Calculated properties

compound & space group & case & method & remark & result \\
\hline
the gas-phase reaction ZnCl(OMe) → ZnHCl + HCHO & - & - & ωB97M(2)//PBE0-D3(BJ) & not checked against measurements & ΔrH(298 K) 99.6 kJ/mol \\
the gas-phase dissociative electron attachment e⁻ + GeCl3(NiPr2) → GeCl3⁻ + NiPr2 & - & - & B2GP-PLYP-D3(BJ)//ωB97X-D3(BJ) & not checked against measurements & thermochemical threshold at 0 K -0.67 eV \\
elementary step Me-amd_ads + HCOOH_ads → HMe-amd_ads + HCOO_ads on the (111) facet of Rh & - & HMe-amd: N,N'-dimethylacetamidine, Me-amd: N,N'-dimethylacetamidinate & harmonic transition-state theory on rev-vdW-DF2 & this method missed its lab check on barriers & lg(k$_f$/s⁻¹) at 200 °C, site-normalised, unit coverages 9.5; lg(k$_f$/s⁻¹) at 300 °C, site-normalised, unit coverages 9.9; lg(k$_f$/s⁻¹) at 400 °C, site-normalised, unit coverages 10.2; 300 °C reverse rate constant per site at unit coverages, log10(k/s⁻¹) 7.7 \\
OH⁻-induced rupture of the Si–Cl bond of SiCl(OH)$_2$-Cl in aqueous media & - & 3 additional explicit water molecules, 1 M etchant, direct pathway without adduct formation & r²SCAN-D4/SMD//B3LYP-D4 & this method missed its lab check; the change with temperature is unreliable & log₁₀(k$_{TST}$/s⁻¹) per bond (80 °C, [etchant] = 1 M) 5.0 \\
solid Ba(C9H23N3)(C2H12B2N)2 (C9H23N3 has SMILES CN(C)CCN(C)CCN(C)C, C2H12B2N has SMILES [BH3-][N+]([BH3-])(C)C) & - & 4 formula units per primitive cell of the P21/c molecular crystal & r²SCAN+rVV10//rev-vdW-DF2 & the same calculation in rev-vdW-DF2 missed its lab check on differences between like compounds & vibrationless sublimation energy Δ$_{sub}$E at 0 K 154.7 kJ/mol; ΔH$_{subl}$ at 298 K (est., static energy less 2RT) 149.8 kJ/mol \\
the gas-phase reaction AsH2Me → AsH + CH4 & - & - & PBE0-D3(BJ) & not checked against measurements & ΔrH(298 K) 119.2 kJ/mol; ΔS of reaction at T = 298 K and p = 1 bar 122 J/(mol K) \\
In3AlAs4 & P-43m & Cu on In's site, an ordered alloy & r²SCAN+rVV10 with HSE06 band edges & this method missed its lab check & highest stable defect charge state 0.00 e; lower end of the stable charge-state range -2 e \\
gaseous MoCp(CO)2⁺ & - & triplet, cation of: dicarbonyl(cyclopentadienyl)molybdenum & PBE0-D3(BJ)//ωB97X-D3(BJ) & a ground state's spin is unsure & electronic energy of the quintet relative to the triplet 0.51 eV \\
gas-phase dissociative ionization e⁻ + P(OEt)2 → P(OEt)⁺ + OEt + 2 e⁻ & - & - & r²SCAN-D4//ωB97X-D3(BJ) & not checked against measurements; a structure keeps a stray imaginary mode & thermochemical threshold at 0 K 11.17 eV \\
Mo & Im-3m & As on Mo's site at the top of the slip by 1/2[11-1] on (112) & r²SCAN & - & Bader charge of As at the site nearest the fault plane -0.87 e; distance between arsenic and its closest atom, for As on the site nearest the fault plane 2.648 Å; arsenic Bader net charge away from the fault (bulk-like site) -0.85 e; distance between As and its closest neighboring atom, far from the fault 2.742 Å; relaxation volume far from the fault -1.5 Å^3 \\
amorphous phase of In-Ga-Zn-O with 2:1:1 cation stoichiometry & - & O atom (bonded to 2 In, 1 Ga and 1 Zn at 1.93 to 2.16 Å) (the lower in coupling of 2 such), no defects, quench #2 & r²SCAN with semicore states & such values missed their lab check; a learned potential made the glass & C_Q (e²qQ/h) of ¹⁷O -2.35 MHz \\
monoclinic InAl$_7$N$_8$ & Cm, No. 8 & Cd substituting for Al (CdAl), ordered-alloy cell, site 2a, N coordination number 4, mean interatomic distance to these N atoms 1.91 Å & DD-RSH-CAM & a lower state may be missing; a further charge may be stable; this method missed its lab check & highest stable defect charge state 1 e; lower end of the stable charge-state range -1 e \\
O-substituted wurtzite Al$_{0.75}$Sc$_{0.25}$N (anion-site fraction 12.5%) with compensating cation vacancies (cation-site fraction 4.17%) & - & 0 GPa, one Al$_{34}$Sc$_{12}$N$_{42}$O$_6$ quasirandom supercell, lowest of the unconstrained ferroelectric switching paths found, 48 formula units & HSE06 on r²SCAN+rVV10 geometries & not checked against measurements & polarization reversal barrier 67.9 meV per formula unit \\
vapor-phase conversion of AlF$_3$ and AlI$_3$ into AlF$_2$I and AlFI$_2$ by exchange of ligands & - & - & ωB97X-D3(BJ) & - & bond length r(Al–F) (reactant 1, reacting bond) 1.64 Å; Mayer bond order (MBO) of the reactive Al–F bond in the first reactant 1.15; Hirshfeld atomic charge on aluminum in reactant 1 0.86 e; r(Al-I) for the reacting bond of reactant 2 2.43 Å; Mayer bond order in reactant 2 of the Al–I bond involved in the reaction 1.29; Al Hirshfeld charge (reactant 2) 0.35 e \\
bare amorphous InGaZnO4 & - & N atom (in H8NSi3; bonded to 3 Si, and to Zn of the surface) of reacted trisilylamine (split into H8NSi3 (on O and Zn) and H (on Ga)), coverage 0.86 per nm² & r²SCAN on r²SCAN+rVV10 geometries & one small patch, and a learned potential made the glass; other products may be lower & initial-state Bader charge of N (no core hole) -2.25 e; q$_{Bader}$(N) with the core hole (hole charge included) -1.73 e; adsorbate's uptake of Bader electrons in response to core ionisation (overstates the charge transfer) 0.21 \\
ZrBr$_4$ on unpassivated, bare Cu(111) & - & molecularly adsorbed at 1.14 per nm² & vdW-DF2 & the same calculation in r2SCAN+rVV10 missed its lab check & electronic adsorption energy ΔE$_{ads}$, exothermic negative -0.40 eV \\